DFT results

Sn4PbSe5 [I4/m], [100] axis strained uniaxially by +2.4% / PET-MAD-S 1.6 (machine-learned potential) / strain energy: 3.500 meV/atom / applied uniaxial stress (σ > 0 for tension): 1.688 GPa
NbPt3 [Pmmn], +1% biaxial strain in the (001) plane / PET-OMAD-S (machine-learned potential) / strain energy: 3.943 meV/atom / mean in-plane normal stress in the tension-positive convention: 4.069 GPa
HgGa4As4S [R3m], ε_biax = +2.4% in the (10-10) plane, all other strains zero / PET-OMat-S (machine-learned potential) / strain energy: 11.79 meV/atom / mean in-plane normal stress in the tension-positive convention: 3.061 GPa
Co8NiAg [P3m1], (11-20) plane strained biaxially by +1% / SevenNet-0 (machine-learned potential) / strain energy: 1.884 meV/atom / mean in-plane normal stress in the tension-positive convention: 2.543 GPa
NbMo2CrN2 [P4mm], ε_biax = +3% in the (001) plane, all other strains zero / PBEsol / strain energy: 37.06 meV/atom / mean in-plane normal stress in the tension-positive convention: 15.91 GPa
Sc2Se3 [Fddd], (001) plane strained biaxially by -2% / PBEsol / strain energy: 7.313 meV/atom / mean in-plane normal stress in the tension-positive convention: -2.427 GPa
FeIr6Cu [P4/mmm], [110] axis strained uniaxially by -2.4% / PET-OMat-S (machine-learned potential) / strain energy: 10.18 meV/atom / applied uniaxial stress (σ > 0 for tension): -10.42 GPa
Ba2Mg4GaSn3 [P-4m2], +1.5% uniaxial strain along [001], other dimensions held / PET-OMat-S (machine-learned potential) / strain energy: 1.247 meV/atom / applied uniaxial stress (σ > 0 for tension): 0.928 GPa
Zr3Ir2Cu [Cmmm], -4.5% uniaxial strain along [001], other dimensions held / PET-OMAD-S (machine-learned potential) / strain energy: 21.85 meV/atom / applied uniaxial stress (σ > 0 for tension): -8.866 GPa
high-temperature BaSiO3, ε_biax = -3.6% in the (100) plane, all other strains zero / CHGNet 0.3.0 (machine-learned potential) / strain energy: 17.91 meV/atom / mean in-plane normal stress in the tension-positive convention: -5.108 GPa
WMo2S2Te4 [P3m1], +2% uniaxial strain along [11-20] / rev-vdW-DF2 / strain energy: 3.877 meV/atom / applied uniaxial stress (σ > 0 for tension): 2.663 GPa
tetragonal scheelite BiVO4 [I41/a], uniaxially strained by -3% along [001], zero transverse strain / PET-OMAD-S (machine-learned potential) / strain energy: 6.677 meV/atom / applied uniaxial stress (σ > 0 for tension): -5.821 GPa
scheelite-type BaWO4 [I41/a], +2% biaxial strain in the (100) plane, other dimensions held / SevenNet-0 (machine-learned potential) / strain energy: 4.918 meV/atom / mean in-plane normal stress in the tension-positive convention: 2.153 GPa
GaAl7P2As6 [Pm], +2% biaxial strain in the (100) plane / GFN1-xTB (tight binding) / strain energy: 5.407 meV/atom / mean in-plane normal stress in the tension-positive convention: 1.955 GPa
inverse perovskite Sr3GeO [Pnma], [010] axis strained uniaxially by -1.2% / PET-OMat-S+D3(BJ) (machine-learned potential) / strain energy: 0.767 meV/atom / applied uniaxial stress (σ > 0 for tension): -0.880 GPa
Co2CrGaO6 [R3], (0001) plane strained biaxially by -0.8% / MACE-MPA-0 (machine-learned potential) / strain energy: 1.191 meV/atom / mean in-plane normal stress in the tension-positive convention: -2.510 GPa
PdSn3 [Cmce], +3% biaxial strain in the (100) plane, other dimensions held / PBEsol (remark: doubtful) / strain energy: 21.64 meV/atom
NaCaLuH6 [P-6], (11-20) plane strained biaxially by -0.8% / PET-OMat-S+D3(BJ) (machine-learned potential) / strain energy: 0.561 meV/atom / mean in-plane normal stress in the tension-positive convention: -1.073 GPa
Mg2RuH6 [Fm-3m], [111] axis strained uniaxially by +1% / r2SCAN / strain energy: 0.273 meV/atom / applied uniaxial stress (σ > 0 for tension): 1.328 GPa
HfPd8 [I4/mmm], +3% uniaxial strain along [001] / PET-OMat-S (machine-learned potential) / strain energy: 3.556 meV/atom / applied uniaxial stress (σ > 0 for tension): 2.548 GPa
Cs2TlAlCl6 [Fm-3m], (111) plane strained biaxially by +1.5% / PET-OMat-S+D3(BJ) (machine-learned potential) / strain energy: 1.107 meV/atom / mean in-plane normal stress in the tension-positive convention: 0.374 GPa
TiS2, nanosheet, +3% equibiaxial in-plane strain / GFN1-xTB (tight binding) / strain energy: 11.16 meV/atom / mean in-plane 2D stress (positive = tensile): 1.581 N/m
Al2B3P4As [R3m], (0001) plane strained biaxially by -2% / SevenNet-l3i5 (machine-learned potential) / strain energy: 7.399 meV/atom / mean in-plane normal stress in the tension-positive convention: -4.064 GPa
LiS [P63/mmc], (0001) plane strained biaxially by +3% / PBEsol / strain energy: 8.241 meV/atom / mean in-plane normal stress in the tension-positive convention: 2.798 GPa